DFT results

When a (100) slab of tetragonal FeCoPt2 in I4/mmm (d_slab = 7.5 Å) is calculated with HSE06, the density of states within about 0.2 eV of the Fermi level is 0.275 states/eV per atom, the spin polarisation near the Fermi level is -47.48 % and the largest spin moment on one atom is 3.606 μB.
When a (110) slab of cubic HfPdAgIn in F-43m (d_slab = 11.6 Å) is calculated with r²SCAN+rVV10, the density of states within about 0.2 eV of the Fermi level is 0.547 states/eV per atom.
When Nb substituting for Ti in Ti3AlC in Pm-3m (1 in 24) is calculated with r²SCAN+D3(BJ)-ATM+SOC, the density of states within about 0.4 eV of the Fermi level is 0.648 states/eV per atom.
When the neutral Ga vacancy (V_Ga) (next to 4 Au and 8 Rh) in tetragonal FeRh4AuGa2 in P4/mmm (calculated in a cell of 32 atoms) is calculated with r²SCAN (remark: doubtful), the net spin moment of the cell is 20.43 μB.
We ran PBEsol on a (101) slab of tetragonal TaRu3Si2 in P4/mmm (d_slab = 11.1 Å) and found that its surface energy is 2.9 J/m².
We ran r²SCAN+SOC on a (11-20) slab of rhombohedral Ca2LaAg2Ge2 in R-3m (d_slab = 6.8 Å) and found that its density of states within about 0.2 eV of the Fermi level is 0.470 states/eV per atom.
We ran r²SCAN on a (11-20) slab of hexagonal Co3Ni2Ag in P-6m2 (d_slab = 7.6 Å) and found that its work function is 4.2 eV.
We ran r²SCAN on the neutral Cd vacancy (V_Cd) (site 6 of 6) in monoclinic Cd3ZnS4 in Pm (calculated in a cell of 32 atoms) (remark: doubtful: the cells may be in different spin or electronic states, so their differences needn't come from the stated change) and found that its mean outward shift of the defect site's first shell of neighbours is -0.129 Å and its largest shift of a host atom is 0.190 Å.
We ran HSE06 on a (001) slab of monoclinic Ca2In2Bi3 in C2/m (d_slab = 10.5 Å) and found that its density of states within about 0.2 eV of the Fermi level is 0.345 states/eV per atom.
When a (101) slab of tetragonal silver tantalate (d_slab = 6.4 Å) is calculated with PBEsol, the electron affinity is 4.3 eV.
When trigonal CoPt2Ni9 in P-3m1 is calculated with EAM (force field), the volume is 11 Å³ per atom.
We ran PBEsol on cubic CrCo3 in Pm-3m (remark: doubtful) and found that its volume is 10 Å³ per atom.
We ran PBEsol on H substituting for O in 2H-YCuO2 in P63/mmc (1 in 16) and found that its substitution energy is 5.3 eV.
We ran SOGGA on Bi2SnO5 in Cmc21 and found that its calculated band gap is 1.8 eV.
We ran r²SCAN on Ni substituting for Cu (Ni_Cu) (site 1 of 3) in triclinic AgCu3In4Te8 in P1 (1 in every 6 substituted) and found that its lattice constant a is 6.293 Å, its lattice constant b is 7.719 Å, its lattice constant c is 11.76 Å, its mean distance from the doped site to its 4 nearest neighbours is 2.558 Å and its change in volume per atom is -0.207 %.
When enargite (Cu3AsS4) is calculated with rev-vdW-DF2, the density of states within about 0.4 eV of the Fermi level is 0.234 states/eV per atom.
We ran r²SCAN+D3(BJ)-ATM on a neutral H interstitial defect (H_i) in hexagonal Mg3Y3CuGe2 in P-62m (relative to the pure elements, supercell of 27 atoms) and found that its formation energy is -0.3 eV.
When a (001) slab of orthorhombic Hf2TaNbGe2 in Immm (d_slab = 14.7 Å) is calculated with rev-vdW-DF2 (remark: doubtful: it includes the strain energy of another functional's geometry), the surface energy is 2.0 J/m².
When orthorhombic Ni5In in Cmmm is calculated with PET-OMat-S (machine-learned potential), the shear modulus (Hill average) is 64.97 GPa, the Young's modulus (Hill average) is 172.8 GPa, the Poisson's ratio (Hill average) is 0.330, the longitudinal speed of sound in a polycrystal is 5.258 km/s, the transverse speed of sound in a polycrystal is 2.650 km/s and the elastic Debye temperature is 384.1 K.
We ran PBEsol on tetragonal Cs2KInBr4 in I4/mmm and found that its volume is 41 Å³ per atom.
When Ba substituting for La (Ba_La) in orthorhombic LaScC in Pmmn (1 in every 12 substituted) is calculated with MS-PBEl, the density of states within about 0.4 eV of the Fermi level is 0.831 states/eV per atom.
We ran r²SCAN+SOC on Sc substituting for Zr (Sc_Zr) in trigonal Zr3PtNiAuZn3 in P3 (1 in every 9 substituted) and found that its density of states within about 0.4 eV of the Fermi level is 0.567 states/eV per atom.
We ran PBEsol on a (10-10) slab of hexagonal CuAuO2 in P63/mmc (d_slab = 10.3 Å) and found that its surface energy is 0.4 J/m².
When the neutral Sc vacancy (V_Sc) in orthorhombic ScIn2N3 in Immm (calculated in a cell of 30 atoms) is calculated with HSE06, the calculated widest gap near the Fermi level is 1.438 eV, the calculated gap between filled and empty levels is 0.000 eV, the net spin moment of the cell is 3 μB and the largest spin moment on one atom is 0.333 μB.
When a (11-20) slab of trigonal BaCo2F6 in P-31m (d_slab = 10.6 Å) is calculated with HISS, the largest spin moment on one atom is 2.741 μB.
We ran PBEsol on tetragonal SrAg2GaSi in I4mm and found that its lattice constant a is 4.441 Å, its lattice constant c is 10.31 Å, its density is 6.551 g/cm³, its mean distance to the nearest neighbour is 2.667 Å and its shortest distance between two atoms is 2.435 Å.
We ran SCAN+rVV10 on rhombohedral AgSn2Sb in R-3m and found that its density of states within about 0.2 eV of the Fermi level is 0.417 states/eV per atom and its mean Fermi velocity is 9.736 10⁵ m/s.
When a (11-20) slab of hexagonal RaO (radium oxide) in P63/mmc (d_slab = 11.6 Å) is calculated with HSE06, the mean distance to the nearest neighbour is 2.639 Å, the distance between the film's outermost nuclei is 10.16 Å and the shortest distance between two atoms is 2.614 Å.
When In5GaP6 in C2 is calculated with LDA, the electron effective mass is 0.05 electron masses.
We ran SevenNet-l3i5 (machine-learned potential) on F substituting for O (F_O) (site 4 of 4) in hexagonal gadolinium indate (1 in every 18 substituted) and found that its substitution energy is -0.7 eV.
When a neutral Sb vacancy in La5Pb3Sb in P63/mcm (36-atom cell, from the pure elements) is calculated with PBEsol, the formation energy is 2.0 eV.
We ran HSEsol on N substituting for C in Mn2FeGaC in P2/m (1 in 6) and found that its density of states within about 0.4 eV of the Fermi level is 0.277 states/eV per atom, its spin polarisation near the Fermi level is 0.65 %, its net spin moment of the cell is 55.76 μB and its largest spin moment on one atom is 3.459 μB.